Calculated properties

| formula | symmetry | theory | result |
|---|---|---|---|
| Cl₈NaRbTl₂ | I4̄ | r2SCAN+rVV10 | enthalpy of formation -1.37 eV per atom |
| B₄MnVW₂ | Pmm2 | r²SCAN | principal component of the electric field gradient at the vanadium site 0.70 ×10²¹ V/m²; V quadrupolar asymmetry parameter ηQ 0.19; magnitude of the V quadrupole coupling constant 0.881 MHz; highest-frequency V NQR line 0.188 MHz; principal component of the electric field gradient at the manganese site -1.25 ×10²¹ V/m²; Mn quadrupolar asymmetry parameter ηQ 0.85 |
| CrCu₂Se₄ | P4̄2m | r2SCAN+rVV10 | density of states effective mass for electrons 3.4 m_0; electron effective density of states (Nc) at 300 K 1.5e+20 per cm³; splitting between the lowest and second-lowest conduction bands 0.01 eV; effective mass of holes 0.70 m_0; mh* (DOS) 1.6 m_0; valence-band effective DOS at 300 K 5.3e+19 per cm³ |
| Bi₂O₆SnSr | R3 | r²SCAN | energy offset between the first and second valence bands 0.16 eV |
| MgIr2Al | P4/mmm | r²SCAN | magnitude of the Al quadrupole coupling constant 1.60 MHz; highest-frequency Al NQR line 0.481 MHz |
| BrCl₄Cu | C2/c | HSE06 | calculated energy band gap 1.21 eV |
| C₁₈H₃BF₁₂ | Aea2 | r2SCAN+rVV10 | n(C 2p) per atom summed over filled states 2.5; centre of gravity of the occupied C 2p states with respect to the top of the valence band -5.48 eV; n(H 1s) per atom summed over filled states 0.7; centre of gravity of the occupied H 1s states with respect to the top of the valence band -6.38 eV; n(B 2p) per atom summed over filled states 1.8; centre of gravity of the occupied B 2p states with respect to the top of the valence band -4.30 eV |
| BiSeTi₂ | P2₁/c | r²SCAN | N(EF) 0.25 per eV per atom |
| NaLa2GaS5 | Cmc21 | r²SCAN | density of states effective mass for electrons 1.2 m_0; electron effective density of states (Nc) at 300 K 3.1e+19 per cm³; splitting between the lowest and second-lowest conduction bands 0.24 eV; effective mass of holes 0.80 m_0; mh* (DOS) 1.0 m_0; valence-band effective DOS at 300 K 2.6e+19 per cm³ |
| vanadium(II) phosphate (V₃(PO₄)₂) | P2₁/c | r2SCAN+U | single-crystal elastic constant C46 1.0 GPa |
| Br₁₀CoLu₆ | P1̄ | r2SCAN+rVV10 | average volume per atom 28.5 Å^3/atom |
| Sn₅Yb₃ | Cmcm | r²SCAN | imaginary part of the interband dielectric function at 3 eV 14; imaginary part of the interband dielectric function at 5 eV 7.4 |